Simulation summary

Task: estimate the PET-OMAD-S (machine-learned potential) result for Cr3Si-type Ti<sub>3</sub>Pt ((111) in-plane biaxial strain of -2%).
Answer: frequency of the lowest Γ-point optical mode (negative values denote imaginary frequencies) 123.8 1/cm

Q: What does r2SCAN+D3(BJ)-ATM give for Y<sub>2</sub>H<sub>2</sub>O<sub>2</sub>SeS [Pm, no. 6]?
A: The average electron effective mass is 2.19 m_e.